Simulation summary

| Crystal | Symmetry | Case | Method | Remark | Result | experiment |
|---|---|---|---|---|---|---|
| cobalt nickel tungsten arsenide CoNiW₂As₄ | P3̄m1 | cell parameters taken from CoNiW₂P₄ | HSE06 | - | density of electronic states g(E) within roughly 0.2 eV on either side of the Fermi level 0.226 states/eV per atom | - |
| NaCl-type GaSb | - | - | r²SCAN | - | theoretical density 6.718 g/cc; mean distance to the closest neighbouring atom 2.871 Å; cell parameter a 5.742 Å; shortest distance between gallium and a neighbouring atom 2.871 Å | GaSb (cubic, F-43m): density 5.61 g/cm³ |
| MgBeSn₂P₂As₂ | P1 | +3% (001) biaxial strain | PET-OMat-S (machine-learned potential) | - | E(ε) − E(0) 11.08 meV/atom; mean in-plane stress (negative in compression) 2.337 GPa | - |
| Al₄SnSiTe₂ | I4̄ | cell parameters taken from Al₄SnSiSe₂ | r²SCAN | doubtful | average high-frequency dielectric constant 10.34; directionally averaged long-wavelength refractive index 3.215 | - |
| barium iridium nickel arsenide BaIrNiAs₂ | I4̄m2 | - | AM05 | - | formation energy -0.6 eV per atom | - |
| intermetallic Cr₂MoCo | Fm3̄m | - | PBEsol | doubtful | formation energy 0.2 eV per atom | - |
| hafnium niobium selenide HfNbSe₄ | P2/m | - | HSE06+D3(BJ) | - | formation energy -1.2 eV per atom | - |
| ordered Ge₂.₅Si₁.₅C | R3m | - | PBEsol | - | formation energy 0.5 eV per atom | - |
| In4Al3P2Sb5 | R3m | - | MACE-MPA-0 (machine-learned potential) | without LO-TO splitting | top zone-centre optical mode 373 cm-1 | - |
| Hf₂PtS₃Se₃ | P3m1 | - | rVV10 | - | VRH shear modulus G 27.56 GPa; polycrystalline Young's modulus (Hill) 67.88 GPa; elastic modulus C11 137.8 GPa; elastic modulus C12 31.78 GPa; elastic modulus C13 15.56 GPa | - |
| 27R-SiC | R3m | +3% uniaxial strain along [1-100] | HSE06 | - | theoretical E_g 2.7 eV | unstrained SiC (4H, P63mc): band gap 3.27 eV |
| Si₂CGe | P4̄m2 | under 7.5 GPa | PET-MAD-S 1.6 (machine-learned potential) | - | mean atomic volume 14 Å³ per atom | - |
| scandium aluminum nitride Sc₂AlN₃ | Immm | under uniaxial strain of -0.5% in the [001] direction | PBEsol | - | theoretical minimum vertical band gap 1.514 eV | - |
| cobalt titanium nickel nitride CoTiNi₂N | P4/mmm | - | vdW-DF-cx | - | density of electronic states g(E) within roughly 0.4 eV on either side of the Fermi level 1.381 states/eV per atom; maximum site-projected spin moment 0.001 μ_B | - |
| GeSi5 | I-4m2 | -2% uniaxial strain along [110] | r²SCAN | - | strain averaged over the two transverse directions 0.555 % | - |
| hafnium ruthenium arsenide HfRu₂As₂ | I4/mmm | - | PET-MAD-S 1.6 (machine-learned potential) | - | elastic modulus C44 12.85 GPa; Poisson's ratio (Hill) 0.402 | - |
| intermetallic Mo₃Cu | P2/m | - | WC | - | softest optical mode frequency at q = 0 (negative if unstable) 61.61 cm-1 | - |
| mercury zinc selenide HgZn₂Se₃ | Cc | - | r²SCAN | - | orientationally averaged effective hole mass (harmonic average) 0.202 m0 | - |
| CaSb₂TiO₆ | R3 | - | TM | - | mean atomic volume 15 Å³ per atom | - |
| gallium bismuth oxide GaBiO₄ | Cmmm | - | PBEsol | without LO-TO splitting | top zone-centre optical mode 677 cm-1 | - |
| cesium strontium cadmium chloride Cs₂SrCdCl₆ | Fm3̄m | - | PBEsol | - | formation energy -2.0 eV per atom | - |
| RuRhPtAl3 | Amm2 | - | HSE06 | without LO-TO splitting | top zone-centre optical mode 353 cm-1 | - |
| Mg₂GeO₄ | Cmc2₁ | under 5 GPa | RS-DDH | - | theoretical minimum vertical band gap 6.842 eV | Mg2GeO4 (spinel, Fd-3m): optical gap 5.1 eV (film, spectroscopic ellipsometry) |
| lanthanum telluride LaTe₂ | C2/m | under uniaxial strain of +1.5% in the [100] direction | r²SCAN | - | longest Te bond length in the first coordination shell 3.360 Å | - |